{"compound": "MgPt6Pd", "space_group": "Fm-3m", "system": "neutral Pt vacancy, 32-atom cell", "method": "DFT-LDA", "mean density of states in a window of roughly ±0.4 eV centred on E_F [states/eV per atom]": 1.042}
{"compound": "triclinic Ta2PtTe6", "space_group": "P-1", "method": "TM", "mean density of states in a window of roughly ±0.4 eV centred on E_F [states/eV per atom]": 0.507}
{"compound": "cubic BiNiSe", "space_group": "P2_13", "system": "neutral Se_{Bi} defect, 24-atom cell", "method": "r2SCAN+rVV10", "mean density of states in a window of roughly ±0.4 eV centred on E_F [states/eV per atom]": 0.518}
{"compound": "rhombohedral Sc8C3O", "space_group": "R-3m", "system": "Ti_{Sc} defect (next to 3 C), 1 in 16", "method": "OFR2", "mean density of states in a window of roughly ±0.4 eV centred on E_F [states/eV per atom]": 0.646}
{"compound": "Ni5Ge3", "space_group": "P63/mcm", "system": "neutral Ni vacancy (8-fold site), 32-atom cell", "method": "AM05", "mean density of states in a window of roughly ±0.4 eV centred on E_F [states/eV per atom]": 0.434}
{"compound": "monoclinic TaCaBa2O6", "space_group": "C2/m", "method": "HSE", "mean density of states in a window of roughly ±0.4 eV centred on E_F [states/eV per atom]": 0.666}
{"compound": "rhombohedral Zn3Au6Sr2", "space_group": "R-3c", "method": "GGA-PBEsol", "mean density of states in a window of roughly ±0.4 eV centred on E_F [states/eV per atom]": 0.363}
{"compound": "Ba4Ca5", "space_group": "I4/mmm", "system": "Sr substituting for Ba, 1 in 12", "method": "HSE", "mean density of states in a window of roughly ±0.4 eV centred on E_F [states/eV per atom]": 1.188}
{"compound": "hexagonal Hf3C2Si", "space_group": "P6_3/mmc", "system": "neutral V_{Si} defect, 36-atom cell", "method": "HSE", "mean density of states in a window of roughly ±0.4 eV centred on E_F [states/eV per atom]": 0.227}
{"compound": "Hf2Zn2Ga", "space_group": "P4/mbm", "system": "Hg substituting for Ga, 1 in 6", "method": "AM05", "mean density of states in a window of roughly ±0.4 eV centred on E_F [states/eV per atom]": 0.444}
{"compound": "BaIr2Sn2", "space_group": "Cmme", "system": "Rh substituting for Ir (4-fold site), 1 in 12", "method": "HSE", "mean density of states in a window of roughly ±0.4 eV centred on E_F [states/eV per atom]": 0.465}
{"compound": "rhombohedral Ti3ZrHfN5", "space_group": "R3m", "method": "DFT-LDA", "mean density of states in a window of roughly ±0.4 eV centred on E_F [states/eV per atom]": 0.386}
{"compound": "tetragonal Cr5V3", "space_group": "P4/mmm", "method": "DFT-LDA", "mean density of states in a window of roughly ±0.4 eV centred on E_F [states/eV per atom]": 0.722}
{"compound": "Sn2Si6C5Ge3", "space_group": "Pm", "system": "neutral Ge-on-Sn antisite (next to 2 C), 32-atom cell", "method": "HISS", "mean density of states in a window of roughly ±0.4 eV centred on E_F [states/eV per atom]": 0.099}
{"compound": "monoclinic Hf3S2SeTe3", "space_group": "Cm", "system": "Bi_{Hf} defect (next to 2 S, 1 Se and 3 Te), 1 in 9", "method": "rVV10", "mean density of states in a window of roughly ±0.4 eV centred on E_F [states/eV per atom]": 0.212}
{"compound": "Fe5Co6Ge", "space_group": "Immm", "system": "neutral Co vacancy (next to 7 Fe and 1 Ge), 24-atom cell", "method": "r²SCAN", "mean density of states in a window of roughly ±0.4 eV centred on E_F [states/eV per atom]": 0.302, "spin polarization P close to the Fermi level [%]": -3.21, "net spin magnetization integrated over the cell [μB]": 48.52, "largest local magnetic moment (spin contribution) [μB]": 3.186}
{"compound": "Ta5Te2", "system": "Sb_{Ta} defect (next to 13 Ta and 1 Te) in a sheet, 1 in 20", "method": "optB88-vdW", "mean density of states in a window of roughly ±0.4 eV centred on E_F [states/eV per atom]": 0.632}
{"compound": "rhombohedral RhIr", "space_group": "R-3m", "system": "neutral C_{i} defect, 32-atom cell", "method": "GGA-PBEsol", "mean density of states in a window of roughly ±0.4 eV centred on E_F [states/eV per atom]": 1.127}
{"compound": "rhombohedral SnSi6C2Ge5", "space_group": "R3m", "method": "GGA-PBEsol", "mean density of states in a window of roughly ±0.4 eV centred on E_F [states/eV per atom]": 0.091}
{"compound": "Cr3Si-type PtTi3", "system": "Ir_{Pt} defect, 1 in 8", "method": "r²SCAN", "mean density of states in a window of roughly ±0.4 eV centred on E_F [states/eV per atom]": 1.173}
{"compound": "monoclinic Mo4TaS10", "space_group": "Cm", "method": "HSE06+D3(BJ)", "mean density of states in a window of roughly ±0.4 eV centred on E_F [states/eV per atom]": 0.159}
{"compound": "tetragonal HfNi2Ge2", "space_group": "I4/mmm", "system": "Cu_{Ni} defect, 25% Cu", "method": "EV93", "mean density of states in a window of roughly ±0.4 eV centred on E_F [states/eV per atom]": 0.474}
{"compound": "tetragonal GaCuHf4", "space_group": "P4/mcc", "method": "optB88-vdW", "mean density of states in a window of roughly ±0.4 eV centred on E_F [states/eV per atom]": 1.094}
{"compound": "monoclinic Rh6MnTi5", "space_group": "P2/m", "system": "neutral V_{Ti} defect (next to 8 Rh and 4 Ti), 24-atom cell", "method": "GGA-PBEsol", "mean density of states in a window of roughly ±0.4 eV centred on E_F [states/eV per atom]": 0.780, "spin polarization P close to the Fermi level [%]": -7.68, "net spin magnetization integrated over the cell [μB]": 7.744, "largest local magnetic moment (spin contribution) [μB]": 3.563}